DFT results

compound; symmetry; method; result
hexagonal TmNi4B; #191; r2SCAN; "mean atoms-in-molecules (AIM) basin volume for Tm 14.0 Å3; mean atoms-in-molecules (AIM) basin volume for Ni 12.4 Å3; mean atoms-in-molecules (AIM) basin volume for B 7.6 Å3"
cubic Cs2GeCl6; #225; r2SCAN+rVV10; "mean atoms-in-molecules (AIM) basin volume for Cs 35.0 Å3; mean atoms-in-molecules (AIM) basin volume for Ge 8.9 Å3; mean atoms-in-molecules (AIM) basin volume for Cl 30.1 Å3"
monoclinic YGeCl5; #15; r2SCAN+rVV10; "mean atoms-in-molecules (AIM) basin volume for Y 14.1 Å3; mean atoms-in-molecules (AIM) basin volume for Ge 19.6 Å3; mean atoms-in-molecules (AIM) basin volume for Cl 32.2 Å3"
Fr2In4O7; P-31m; r2SCAN; "mean atoms-in-molecules (AIM) basin volume for Fr 30.3 Å3; mean atoms-in-molecules (AIM) basin volume for In 13.3 Å3; mean atoms-in-molecules (AIM) basin volume for O 14.8 Å3"
rhombohedral AgAl3; #166; r2SCAN; "mean atoms-in-molecules (AIM) basin volume for Ag 19.2 Å3; mean atoms-in-molecules (AIM) basin volume for Al 15.3 Å3"
triclinic YVS4; #2; r2SCAN+rVV10; "mean atoms-in-molecules (AIM) basin volume for Y 14.6 Å3; mean atoms-in-molecules (AIM) basin volume for V 9.5 Å3; mean atoms-in-molecules (AIM) basin volume for S 30.5 Å3"
C10H8O6Zn; C2/c; r2SCAN+rVV10; "mean atoms-in-molecules (AIM) basin volume for Zn 9.3 Å3; mean atoms-in-molecules (AIM) basin volume for H 6.8 Å3; mean atoms-in-molecules (AIM) basin volume for C 8.9 Å3; mean atoms-in-molecules (AIM) basin volume for O 14.4 Å3"
orthorhombic Ag5As; #38; r2SCAN; "mean atoms-in-molecules (AIM) basin volume for Ag 17.3 Å3; mean atoms-in-molecules (AIM) basin volume for As 19.4 Å3"
tetragonal Ti2Ru3Ga; #123; r2SCAN; "mean atoms-in-molecules (AIM) basin volume for Ti 9.0 Å3; mean atoms-in-molecules (AIM) basin volume for Ru 18.4 Å3; mean atoms-in-molecules (AIM) basin volume for Ga 11.6 Å3"
CeAgGe; P63mc; r2SCAN; "mean atoms-in-molecules (AIM) basin volume for Ce 21.8 Å3; mean atoms-in-molecules (AIM) basin volume for Ag 22.5 Å3; mean atoms-in-molecules (AIM) basin volume for Ge 25.1 Å3"
trigonal Ti3TaSn2C2; #156; r2SCAN; "mean atoms-in-molecules (AIM) basin volume for Ti 9.8 Å3; mean atoms-in-molecules (AIM) basin volume for Ta 14.1 Å3; mean atoms-in-molecules (AIM) basin volume for Sn 25.0 Å3; mean atoms-in-molecules (AIM) basin volume for C 13.2 Å3"
rhombohedral K4Np3VS8; #166; r2SCAN+rVV10; "mean atoms-in-molecules (AIM) basin volume for K 20.6 Å3; mean atoms-in-molecules (AIM) basin volume for Np 20.2 Å3; mean atoms-in-molecules (AIM) basin volume for V 12.7 Å3; mean atoms-in-molecules (AIM) basin volume for S 31.0 Å3"
orthorhombic BaAuScSe2S; #63; r2SCAN; "mean atoms-in-molecules (AIM) basin volume for Ba 25.9 Å3; mean atoms-in-molecules (AIM) basin volume for Au 22.1 Å3; mean atoms-in-molecules (AIM) basin volume for Sc 11.1 Å3; mean atoms-in-molecules (AIM) basin volume for Se 31.1 Å3; mean atoms-in-molecules (AIM) basin volume for S 24.6 Å3"
triclinic La4FeGa3O12; #2; r2SCAN+U; "mean atoms-in-molecules (AIM) basin volume for La 17.3 Å3; mean atoms-in-molecules (AIM) basin volume for Fe 7.2 Å3; mean atoms-in-molecules (AIM) basin volume for Ga 6.7 Å3; mean atoms-in-molecules (AIM) basin volume for O 11.8 Å3"
YMg3Co8; R3m; r2SCAN; "mean atoms-in-molecules (AIM) basin volume for Y 14.2 Å3; mean atoms-in-molecules (AIM) basin volume for Mg 5.8 Å3; mean atoms-in-molecules (AIM) basin volume for Co 16.9 Å3"
rhombohedral Rb2MnZr3S8; #160; r2SCAN+rVV10; "mean atoms-in-molecules (AIM) basin volume for Rb 29.4 Å3; mean atoms-in-molecules (AIM) basin volume for Mn 11.5 Å3; mean atoms-in-molecules (AIM) basin volume for Zr 12.3 Å3; mean atoms-in-molecules (AIM) basin volume for S 31.1 Å3"
monoclinic Tl2YBiS4; #10; r2SCAN+rVV10; "mean atoms-in-molecules (AIM) basin volume for Tl 29.5 Å3; mean atoms-in-molecules (AIM) basin volume for Y 14.7 Å3; mean atoms-in-molecules (AIM) basin volume for Bi 21.7 Å3; mean atoms-in-molecules (AIM) basin volume for S 28.7 Å3"
orthorhombic MgNiSb; #62; r2SCAN; "mean atoms-in-molecules (AIM) basin volume for Mg 6.4 Å3; mean atoms-in-molecules (AIM) basin volume for Ni 16.1 Å3; mean atoms-in-molecules (AIM) basin volume for Sb 32.0 Å3"
rhombohedral LaAg8Se6; #148; r2SCAN; "mean atoms-in-molecules (AIM) basin volume for Ag 19.7 Å3; mean atoms-in-molecules (AIM) basin volume for La 21.8 Å3; mean atoms-in-molecules (AIM) basin volume for Se 30.7 Å3"
orthorhombic Ni3Zn; #59; r2SCAN; "mean atoms-in-molecules (AIM) basin volume for Ni 11.2 Å3; mean atoms-in-molecules (AIM) basin volume for Zn 10.6 Å3"
orthorhombic Mg2PtO4; #74; r2SCAN; "mean atoms-in-molecules (AIM) basin volume for Mg 4.9 Å3; mean atoms-in-molecules (AIM) basin volume for Pt 12.6 Å3; mean atoms-in-molecules (AIM) basin volume for O 13.8 Å3"
tetragonal ordered Rb0.5K0.5TlI4; #82; r2SCAN+rVV10; "mean atoms-in-molecules (AIM) basin volume for Rb 28.9 Å3; mean atoms-in-molecules (AIM) basin volume for K 22.9 Å3; mean atoms-in-molecules (AIM) basin volume for Tl 25.3 Å3; mean atoms-in-molecules (AIM) basin volume for I 52.7 Å3"
BaV(PO4)2; C2/m; r2SCAN+U; "mean atoms-in-molecules (AIM) basin volume for Ba 24.8 Å3; mean atoms-in-molecules (AIM) basin volume for V 6.7 Å3; mean atoms-in-molecules (AIM) basin volume for P 2.8 Å3; mean atoms-in-molecules (AIM) basin volume for O 15.4 Å3"
monoclinic Pd8CuSi2; #12; r2SCAN; "mean atoms-in-molecules (AIM) basin volume for Pd 16.0 Å3; mean atoms-in-molecules (AIM) basin volume for Cu 12.0 Å3; mean atoms-in-molecules (AIM) basin volume for Si 9.3 Å3"